Simulation summary

We ran HSE06 on r2SCAN+rVV10 geometries on Pb-substituted m-phase Hf0.5Zr0.5O2 (P21/c) with a Pb cation fraction of 3.12% and a compensating O-vacancy fraction of 1.56% (stress-free, one quasi-random Zr16Hf15PbO63 cell) (remark: not checked against measurements) and found that its top of the occupied states relative to that of the polar Pca2_1 phase, anion-aligned is 0.11 eV and its CBM relative to the polar Pca21 phase's CBM, anion-aligned is -0.06 eV.
When Ti-doped t-HfO2 (P42/nmc, 9.38% Ti on cation sites) (stress-free, one quasi-random Hf29Ti3O64 cell) is calculated with HSE06 on r2SCAN+rVV10 geometries (remark: not checked against measurements; the tetragonal cell is distorted, and is tetragonal only on average), the top of the occupied states relative to that of the polar Pca2_1 phase, anion-aligned is -0.12 eV and the CBM relative to the polar Pca21 phase's CBM, anion-aligned is 0.41 eV.
When gallium- and tantalum-codoped Hf0.5Zr0.5O2, space group Pbcn (No. 60), cation-site fractions 3.12% Ga and 3.12% Ta (stress-free, one quasi-random Hf15Zr15GaTaO64 cell) is calculated with HSE06 on r2SCAN+rVV10 geometries (remark: not checked against measurements), the top of the occupied states relative to that of the polar Pca2_1 phase, anion-aligned is -0.35 eV and the CBM relative to the polar Pca21 phase's CBM, anion-aligned is 0.18 eV.
We ran HSE06 on r2SCAN+rVV10 geometries on cation-anion co-doped Hf0.5Zr0.5O2 (Ta on 6.25% of metal sites, N on 3.12% of anion sites) in the antipolar orthorhombic Pbca phase (stress-free, one quasi-random Hf15Zr15Ta2O62N2 cell) (remark: not checked against measurements) and found that its top of the occupied states relative to that of the polar Pca2_1 phase, anion-aligned is -0.12 eV and its CBM relative to the polar Pca21 phase's CBM, anion-aligned is -0.17 eV.